Calculated properties

With PBE, we obtain for ordered Ga$_{0.8}$Al$_{0.2}$P in Cm, #8 a shortest distance from Ga to its first shell of neighbours of 2.382 Å and a longest distance from Ga to its first shell of neighbours of 2.387 Å. With PBE, we obtain for Cr$_{3}$Nb$_{2}$WN$_{6}$ in Cmmm, #65 (remark: doubtful: it includes the strain energy of another functional's geometry) an energy of formation of -0.5 eV per atom.